DFT results

Within hybrid DFT (HSE06), FrAt (#221) is found to have a calculated minimum direct band gap of 3.55 eV.
Li3Y7Ge2S8 (P1) was studied in hybrid DFT (HSE06), where its calculated minimum direct band gap equals 0.68 eV and its calculated fundamental gap including spin–orbit effects equals 0.67 eV.